Simulation summary

According to DFT-HSE06, F on O's site in amorphous InGaZnO4 (cooled at 270 K/ps) (at an O site originally bonded to Zn at 1.89 Å, Zn at 1.95 Å, Zn at 2.10 Å, In at 2.17 Å) (remark: a learned potential made the glass; not checked against measurements; one site in one model) has an O-vacancy filling reaction energy vs. ½F2 (q_empty = 0, q_filled = +1, EF at CBM, favorable below zero) of -3.79 eV and an O-vacancy filling reaction energy vs. ½F2 (q_empty = +2, q_filled = +1, EF at CBM, favorable below zero) of -4.41 eV.